First-principles data

## Ca2MnPt7P3 (space group #119)
r²SCAN + SOC results
orbital moment of Mn for c-axis magnetisation: 0.025 μB
manganese orbital moment m_orb for S ∥ a: 0.023 μB

## HfCo3Al2 (space group #164)
r²SCAN + SOC results
Hf orbital magnetic moment (spin quantization axis along [0.50 1 −0.65]): -0.003 μB
hafnium orbital moment m_orb for S ∥ a: -0.004 μB

## NiPd6Cu (space group #12)
r²SCAN + SOC results
Ni orbital magnetic moment (spin quantization axis along [1 0 0.59]): 0.089 μB
Cu orbital magnetic moment (spin quantization axis along [1 0 0.59]): 0.002 μB
Ni orbital magnetic moment (spin quantization axis along [−0.10 0 1]): 0.078 μB
Cu orbital magnetic moment (spin quantization axis along [−0.10 0 1]): 0.003 μB

## Cu3Mn3Se8 (space group #166)
r²SCAN + SOC results
orbital moment of Mn for c-axis magnetisation: 0.023 μB
manganese orbital moment m_orb for S ∥ a: 0.024 μB

## V2RuIr (space group #11)
r²SCAN + SOC results
Ir orbital magnetic moment (spin quantization axis along [1 0 0.27]): 0.004 μB
Ir orbital magnetic moment (spin quantization axis along [−0.12 0 1]): 0.004 μB

## Cr2MnZn (space group #99)
r²SCAN + SOC results
orbital moment of Mn for c-axis magnetisation: 0.008 μB
manganese orbital moment m_orb for S ∥ a: 0.008 μB

## Fe3Al9Si (space group #194)
r²SCAN + SOC results
orbital moment of Fe for c-axis magnetisation: 0.034 μB
iron orbital moment m_orb for S ∥ a: 0.031 μB

## V2FePt2 (space group #12)
r²SCAN + SOC results
V orbital magnetic moment (spin quantization axis along [0.34 0 1]): -0.005 μB
Fe orbital magnetic moment (spin quantization axis along [0.34 0 1]): 0.052 μB
Pt orbital magnetic moment (spin quantization axis along [0.34 0 1]): 0.035 μB
Fe orbital magnetic moment (spin quantization axis along b): 0.058 μB
Pt orbital magnetic moment (spin quantization axis along b): 0.023 μB

## MnAl2 (space group #141)
r²SCAN + SOC results
orbital moment of Mn for c-axis magnetisation: 0.025 μB
manganese orbital moment m_orb for S ∥ a: 0.023 μB

## V5Cr4Mn (space group #123)
r²SCAN + SOC results
orbital moment of Mn for c-axis magnetisation: 0.011 μB
manganese orbital moment m_orb for S ∥ a: 0.011 μB

## Fe5Ir4 (space group #139)
r²SCAN + SOC results
orbital moment of Ir for c-axis magnetisation: 0.018 μB
iridium orbital moment m_orb for S ∥ a: -0.008 μB

## GdYCu2O2Te2 (space group #99)
r²SCAN + SOC results
orbital moment of Gd for c-axis magnetisation: 0.021 μB
gadolinium orbital moment m_orb for S ∥ a: 0.019 μB

## NaTlMnCl4 (space group #11)
r²SCAN + SOC results
orbital magnetic moment of manganese with spins along [403]: 0.005 μB
Mn orbital magnetic moment (spin quantization axis along b): 0.006 μB

## NbCoPt2 (space group Pmmn)
r²SCAN + SOC results
Nb orbital magnetic moment (spin quantization axis along b): -0.002 μB
Pt orbital magnetic moment (spin quantization axis along b): 0.017 μB
orbital moment of Nb for c-axis magnetisation: -0.018 μB
orbital moment of Pt for c-axis magnetisation: 0.016 μB

## ZrVFe (space group #74)
r²SCAN + SOC results
vanadium orbital moment m_orb for S ∥ a: -0.029 μB
iron orbital moment m_orb for S ∥ a: 0.043 μB
orbital moment of Zr for c-axis magnetisation: -0.005 μB
orbital moment of Fe for c-axis magnetisation: 0.044 μB

## FeRhI6 (space group #162)
r²SCAN + SOC results
orbital moment of Fe for c-axis magnetisation: 0.177 μB
orbital moment of I for c-axis magnetisation: 0.017 μB
orbital magnetic moment of iron with spins along [210]: 0.089 μB
orbital magnetic moment of iodine with spins along [210]: 0.019 μB

## V4MnRu5 (space group #123)
r²SCAN + SOC results
orbital moment of Mn for c-axis magnetisation: 0.016 μB
manganese orbital moment m_orb for S ∥ a: 0.019 μB

## CdI2-type VCl2 (space group #164)
r²SCAN + SOC results
V orbital magnetic moment (spin quantization axis along [−0.05 −0.10 1]): -0.022 μB
V orbital magnetic moment (spin quantization axis along [0.50 1 0.03]): -0.022 μB

## Ti2V2Ga (space group #12)
r²SCAN + SOC results
Ti orbital magnetic moment (spin quantization axis along [1 0 −0.08]): -0.009 μB
V orbital magnetic moment (spin quantization axis along [1 0 −0.08]): -0.014 μB

## MnRh7 (space group #225)
r²SCAN + SOC results
orbital moment of Mn for c-axis magnetisation: 0.023 μB
manganese orbital moment m_orb for S ∥ a: 0.023 μB

## AgMn2InS4 (space group #121)
r²SCAN + SOC results
orbital moment of Mn for c-axis magnetisation: 0.004 μB
manganese orbital moment m_orb for S ∥ a: 0.005 μB

## TiV2S4 (space group #12)
r²SCAN + SOC results
V orbital magnetic moment (spin quantization axis along [0.03 0 1]): -0.025 μB

## TaMnAl (space group Imma)
r²SCAN + SOC results
Mn orbital magnetic moment (spin quantization axis along b): -0.010 μB
orbital moment of Mn for c-axis magnetisation: -0.006 μB

## FePd6Te (space group P4/mmm)
r²SCAN + SOC results
orbital moment of Fe for c-axis magnetisation: 0.046 μB
iron orbital moment m_orb for S ∥ a: 0.059 μB